Computed values

Zr4Co3Al16 (P4/mmm, #123) by r2SCAN -> states at the Fermi level per eV per atom of its element (Zr 4d) 0.77, states at the Fermi level per eV per atom of its element (Co 3d) 0.60, states at the Fermi level per eV per atom of its element (Al 3p) 0.13
CaRhAg (Imma, #74) by r2SCAN -> states at the Fermi level per eV per atom of its element (Ca 3d) 0.23, states at the Fermi level per eV per atom of its element (Rh 4d) 1.33, states at the Fermi level per eV per atom of its element (Ag 4d) 0.11
La2HfCo9 (R-3m, #166) by r2SCAN -> states at the Fermi level per eV per atom of its element (La 5d) 0.38, states at the Fermi level per eV per atom of its element (La 4f) 0.11, states at the Fermi level per eV per atom of its element (Hf 5d) 0.57, states at the Fermi level per eV per atom of its element (Co 3d) 0.92
La2Pd4InGe3 (P-4m2, #115) by r2SCAN -> states at the Fermi level per eV per atom of its element (Ge 4p) 0.52
Ag2MnS3 (Cc, #9) by r2SCAN -> states at the Fermi level per eV per atom of its element (Ag 4d) 0.16, states at the Fermi level per eV per atom of its element (Mn 3d) 0.49, states at the Fermi level per eV per atom of its element (S 3p) 0.47
La3GaI3 (I4132, #214) by r²SCAN+rVV10 -> states at the Fermi level per eV per atom of its element (La 5d) 0.84, states at the Fermi level per eV per atom of its element (La 4f) 0.060, states at the Fermi level per eV per atom of its element (Ga 4s) 0.001, states at the Fermi level per eV per atom of its element (Ga 4p) 0.21, states at the Fermi level per eV per atom of its element (I 5p) 0.035
FeRh5Cu2 (I4/mmm, #139) by r2SCAN -> states at the Fermi level per eV per atom of its element (Fe 3d) 0.47, states at the Fermi level per eV per atom of its element (Rh 4d) 1.07, states at the Fermi level per eV per atom of its element (Cu 3d) 0.34
Heusler Cu2ZrAl by r2SCAN -> states at the Fermi level per eV per atom of its element (Cu 3d) 0.080, states at the Fermi level per eV per atom of its element (Zr 4d) 0.65, states at the Fermi level per eV per atom of its element (Al 3p) 0.20
NiIr2Zn (Cm, #8) by r2SCAN -> states at the Fermi level per eV per atom of its element (Ni 3d) 0.70, states at the Fermi level per eV per atom of its element (Ir 5d) 0.77, states at the Fermi level per eV per atom of its element (Zn 3d) 0.020
La15In4Al (P4/mmm, #123) by r2SCAN -> states at the Fermi level per eV per atom of its element (La 5d) 1.24, states at the Fermi level per eV per atom of its element (La 4f) 0.13, states at the Fermi level per eV per atom of its element (In 5s) 0.008, states at the Fermi level per eV per atom of its element (In 5p) 0.64, states at the Fermi level per eV per atom of its element (Al 3p) 0.67
Y3Fe6Co2Ni (R-3m, #166) by r2SCAN -> states at the Fermi level per eV per atom of its element (Y 4d) 0.46, states at the Fermi level per eV per atom of its element (Fe 3d) 0.56, states at the Fermi level per eV per atom of its element (Co 3d) 0.44, states at the Fermi level per eV per atom of its element (Ni 3d) 0.30
LaMg6Ni6 (Immm, #71) by r2SCAN -> states at the Fermi level per eV per atom of its element (La 5d) 0.68, states at the Fermi level per eV per atom of its element (La 4f) 0.070, states at the Fermi level per eV per atom of its element (Ni 3d) 0.48
MgCuAu6 (P4/mmm, #123) by r2SCAN -> states at the Fermi level per eV per atom of its element (Cu 3d) 0.068, states at the Fermi level per eV per atom of its element (Au 5d) 0.10
La2Cu3GaSn4 (P-4m2) by r2SCAN -> states at the Fermi level per eV per atom of its element (Sn 5p) 0.23
LiCaGe2 (Pnma, #62) by r2SCAN -> states at the Fermi level per eV per atom of its element (Ca 3d) 0.37, states at the Fermi level per eV per atom of its element (Ge 4s) 0.021, states at the Fermi level per eV per atom of its element (Ge 4p) 0.41
Sc6RuCu (I4/mmm) by r2SCAN -> states at the Fermi level per eV per atom of its element (Sc 3d) 0.77, states at the Fermi level per eV per atom of its element (Ru 4d) 0.27, states at the Fermi level per eV per atom of its element (Cu 3d) 0.13
Pd2AuIn2 (P4/mbm) by r2SCAN -> states at the Fermi level per eV per atom of its element (Pd 4d) 0.18, states at the Fermi level per eV per atom of its element (Au 5d) 0.10, states at the Fermi level per eV per atom of its element (In 5s) 0.075, states at the Fermi level per eV per atom of its element (In 5p) 0.42
Sc3BC3 (Cmcm, #63) by r2SCAN -> states at the Fermi level per eV per atom of its element (Sc 3d) 0.24, states at the Fermi level per eV per atom of its element (B 2p) 0.093, states at the Fermi level per eV per atom of its element (C 2p) 0.10
Zn4Ga9Al11 (Cmmm, #65) by r2SCAN -> states at the Fermi level per eV per atom of its element (Zn 3d) 0.015, states at the Fermi level per eV per atom of its element (Ga 4s) 0.099, states at the Fermi level per eV per atom of its element (Ga 4p) 0.26, states at the Fermi level per eV per atom of its element (Al 3p) 0.22
Ho4NiGa12 (Im-3m, #229) by r2SCAN -> states at the Fermi level per eV per atom of its element (Ho 5d) 0.19, states at the Fermi level per eV per atom of its element (Ni 3d) 0.17, states at the Fermi level per eV per atom of its element (Ga 4s) 0.050, states at the Fermi level per eV per atom of its element (Ga 4p) 0.099
Zr3Ag2 (I4/mmm) by r2SCAN -> states at the Fermi level per eV per atom of its element (Zr 4d) 0.80, states at the Fermi level per eV per atom of its element (Ag 4d) 0.063
KNiPaTe3 (P21/m, #11) by r²SCAN+rVV10 -> states at the Fermi level per eV per atom of its element (Ni 3d) 0.21, states at the Fermi level per eV per atom of its element (Pa 6d) 0.24, states at the Fermi level per eV per atom of its element (Pa 5f) 1.28, states at the Fermi level per eV per atom of its element (Te 5s) 0.002, states at the Fermi level per eV per atom of its element (Te 5p) 0.057
FeNiRh2 (I-4m2, #119) by r2SCAN -> states at the Fermi level per eV per atom of its element (Fe 3d) 0.55, states at the Fermi level per eV per atom of its element (Ni 3d) 0.75, states at the Fermi level per eV per atom of its element (Rh 4d) 1.34
ScNi4Bi (F-43m, #216) by r2SCAN -> states at the Fermi level per eV per atom of its element (Sc 3d) 0.53, states at the Fermi level per eV per atom of its element (Ni 3d) 1.04, states at the Fermi level per eV per atom of its element (Bi 6s) 0.010, states at the Fermi level per eV per atom of its element (Bi 6p) 0.83
Zr4Rh3Ge (Pm) by r2SCAN -> states at the Fermi level per eV per atom of its element (Zr 4d) 0.72, states at the Fermi level per eV per atom of its element (Rh 4d) 0.21, states at the Fermi level per eV per atom of its element (Ge 4s) 0.025, states at the Fermi level per eV per atom of its element (Ge 4p) 0.23
ScPd5Si (P4/mmm, #123) by r2SCAN -> states at the Fermi level per eV per atom of its element (Sc 3d) 0.16, states at the Fermi level per eV per atom of its element (Pd 4d) 0.055, states at the Fermi level per eV per atom of its element (Si 3p) 0.15
LaAu2Ga2Sn (P-3m1, #164) by r2SCAN -> states at the Fermi level per eV per atom of its element (La 5d) 0.58, states at the Fermi level per eV per atom of its element (La 4f) 0.11, states at the Fermi level per eV per atom of its element (Au 5d) 0.088, states at the Fermi level per eV per atom of its element (Ga 4s) 0.046, states at the Fermi level per eV per atom of its element (Ga 4p) 0.37, states at the Fermi level per eV per atom of its element (Sn 5s) 0.12
Sc2Mg (Cmcm, #63) by r2SCAN -> states at the Fermi level per eV per atom of its element (Sc 3d) 1.02
Pt5Ge (C2/m, #12) by r2SCAN -> states at the Fermi level per eV per atom of its element (Pt 5d) 0.70, states at the Fermi level per eV per atom of its element (Ge 4s) 0.083, states at the Fermi level per eV per atom of its element (Ge 4p) 0.18
Zr3FeAl3Sn2 (P-62m, #189) by r2SCAN -> states at the Fermi level per eV per atom of its element (Zr 4d) 0.77, states at the Fermi level per eV per atom of its element (Fe 3d) 0.75, states at the Fermi level per eV per atom of its element (Al 3p) 0.14, states at the Fermi level per eV per atom of its element (Sn 5s) 0.008, states at the Fermi level per eV per atom of its element (Sn 5p) 0.078
CaRhSbO6 (P-31c, #163) by r2SCAN -> states at the Fermi level per eV per atom of its element (Ca 3d) 0.025, states at the Fermi level per eV per atom of its element (Rh 4d) 0.91, states at the Fermi level per eV per atom of its element (Sb 5s) 0.013, states at the Fermi level per eV per atom of its element (Sb 5p) 0.017, states at the Fermi level per eV per atom of its element (O 2p) 0.14
CaBi3Ru4O14 (C2, #5) by r2SCAN -> states at the Fermi level per eV per atom of its element (Ca 3d) 0.007, states at the Fermi level per eV per atom of its element (Bi 6s) 0.021, states at the Fermi level per eV per atom of its element (Bi 6p) 0.098, states at the Fermi level per eV per atom of its element (Ru 4d) 0.79, states at the Fermi level per eV per atom of its element (O 2p) 0.079